r2SCAN+rVV10 predicts that a Ti atom (in I2Ti; bonded to 2 I, and to 2 O of the surface) of the adsorbed product of the step O-H* + O-TiI3* → (O)2TiI2* + HI (earlier: TiI4 binds at O-H and loses I as HI) on (001)-oriented anatase TiO₂ after surface hydroxylation (4.7 × 10¹⁴ terminal OH groups/cm²) (coverage 0.78 per nm²) (remark: the real surface's full reconstruction is left out; the product may have lower forms) has an interatomic distance between bonded Ti and I atoms of 2.60 Å, a bond length between adsorbate Ti and surface O of 1.76 Å and a perpendicular height above the outermost heavy atom of the adsorbate-free substrate of 1.1 Å.